Mn₂Ga₂Si, (0001) thin film, thickness: approx. 10 Å, indexing: ordered cell, substitution: Al for outermost Ga / HSE (remark: doubtful) / work function Φ: 3.88 eV
Y₅CuTe₄ (space group I4/m) / vdW-DF3-opt1 / electronic density of states near the Fermi level (within about 0.2 eV): 0.475 states/eV per atom
Pb₅Se₃Te₂ (space group Immm), (010) facet, slab thickness = 6.3 Å / HISS+SOC / calculated energy band gap: 0.96 eV
Au2BrI (space group P42cm), sheet, 4 layers / DFT-LDA (remark: doubtful) / ionization potential: 3.68 eV
HfMoSb₄ (space group Cm), (010) facet, slab thickness = 7.2 Å / r²SCAN+SOC (remark: doubtful: it includes the strain energy of another functional's geometry) / surface energy σ: 1.22 J/m^2
BaAg₂Te₂ (space group Pnma), Sb dopant on a Te site (site 2 of 2), 1 out of 16 / HSE / calculated widest band gap in the vicinity of the Fermi level: 1.195 eV / calculated energy gap between occupied and unoccupied states: 0.000 eV
Ti2TaFe (space group P4/mmm) / r²SCAN / electronic density of states near the Fermi level (within about 0.4 eV): 0.774 states/eV per atom
Ir₈Rh (space group I4/mmm), (100) facet, slab thickness = 16.2 Å / HISS / work function Φ: 4.72 eV